Calculated properties

monoclinic C5H3CoN8NaO2 (C2/c) | r²SCAN+rVV10 | quadrupole coupling size (Co): 104 MHz | highest NQR line (Co): 22.0 MHz
Ca2ZnMnO5 (Cmc21) | r²SCAN+U | quadrupole coupling size (Mn): 46.3 MHz | highest NQR line (Mn): 13.1 MHz
monoclinic C10H10N2O7S2Zn2 (C2/c) | r²SCAN+rVV10 | quadrupole coupling size (Zn): 8.39 MHz | highest NQR line (Zn): 2.40 MHz | field gradient Vzz (S): -21.3 ×10²¹ V/m² | field gradient's asymmetry (S): 0.03 | quadrupole coupling size (S): 35.7 MHz | highest NQR line (S): 17.9 MHz
tetragonal Ba2Au3In4Sb (P-4m2) | DFT-r2SCAN | quadrupole coupling size (Sb): 240 MHz | highest NQR line (Sb): 71.9 MHz
ScZrAu4 (P4/mmm) | DFT-r2SCAN | quadrupole coupling size (Zr): 13.8 MHz | highest NQR line (Zr): 4.15 MHz
monoclinic BaMgIn (C2/m) | DFT-r2SCAN | quadrupole coupling size (Mg): 1.90 MHz | highest NQR line (Mg): 0.509 MHz | field gradient Vzz (In): 4.13 ×10²¹ V/m² | field gradient's asymmetry (In): 0.39 | quadrupole coupling size (In): 77.1 MHz | highest NQR line (In): 12.7 MHz
orthorhombic MgGaSb (Pnma) | DFT-r2SCAN | quadrupole coupling size (Ga): 20.4 MHz | highest NQR line (Ga): 10.2 MHz | field gradient Vzz (Sb): -5.58 ×10²¹ V/m² | field gradient's asymmetry (Sb): 0.33 | quadrupole coupling size (Sb): 73.2 MHz | highest NQR line (Sb): 21.5 MHz
orthorhombic CsHoCoSe3 (Cmcm) | r²SCAN+rVV10 | quadrupole coupling size (Co): 13.4 MHz | highest NQR line (Co): 2.59 MHz
monoclinic Sr3O2I2 (C2/m) | r²SCAN+rVV10 | quadrupole coupling size (I): 130 MHz | highest NQR line (I): 38.5 MHz
trigonal Sr3Ga2ZrO8 (P-3m1) | DFT-r2SCAN | quadrupole coupling size (Zr): 16.5 MHz | highest NQR line (Zr): 4.96 MHz
tetragonal La2Au3InGe4 (P-4m2) | DFT-r2SCAN | quadrupole coupling size (In): 209 MHz | highest NQR line (In): 34.8 MHz
tetragonal Sc2CuSb4 (P-4m2) | DFT-r2SCAN | quadrupole coupling size (Cu): 4.86 MHz | highest NQR line (Cu): 2.43 MHz